crystal	system	method	remark	result
zinc blende ZnS	Ag-for-Zn substitution, spin state with total moment 1 μB for defect charge 0 and 0 μB for defect charge -1	r2SCAN + one-dimensional multiphonon theory with HSE06 coupling	from an extrapolated curve; other routes probably dominate; such values missed their lab check badly, and real capture can be far faster	direct multiphonon capture cross-section at 300 K (hole capture at charge -1) 1.2e-14 cm²
clean (2 × 1) Si(001) surface	band of the Sn-H stretch of SnH3 bonded to Ge (one mode per cell) at the reacting site after the step SnH4(g) → SnH3* + H* (at neighbouring atoms of two dimers in one row (bare Ge and bare Ge)), 2.4 nm² per periodic cell	r2SCAN+rVV10	the product may have lower forms	mean length of the stretching bonds 1.710 Å; Cartesian force constant between the bond's two atoms (along the bond) 12.8 eV/Å²